[r2SCAN] Pt6Sr2SiP (R-3m): bulk modulus = 138 GPa